Calculated properties

With r²SCAN+U+rVV10, we obtain for vanadium technetium chloride (VTcCl6) (space group P-31c) a mass per unit volume of 3.30 g/cm3 and a ΔE vs. competing phases of -43 meV per atom.
Calculations on Li2AlF5 (space group P-1) with DFT-r2SCAN yield a calculated E_g of 9.01 eV.
Calculations on RbPtIn3Pb intermetallic (space group Pmm2) with DFT-HSE06 yield a volume of 34.0 Å³ per atom.
With rev-vdW-DF2, we obtain for thallium copper oxide (Tl2Cu3O4) (space group I4/mmm) a formation energy from the elements of -0.61 eV per atom.